Computed values

| Formula | System | Functional | Remark | Cluster binding energy per atom vs. separated adatoms on the surface (positive = bound) [eV] | Detachment energy of one atom to an isolated adatom [eV] |
|---|---|---|---|---|---|
| cluster of 3 Pd atoms on adsorbate-free Si(100) in the p(2×2) buckled-dimer reconstruction | lowest form found, unreacted with the surface | r2SCAN+rVV10 | this method missed its lab check; an atom lies within the surface; includes the cost of raising sunken adatoms to the surface; the intact adatom is only metastable; rests on an intact structure that is metastable against reacting with the surface; the flat form isn't level | 0.10 | 0.29 |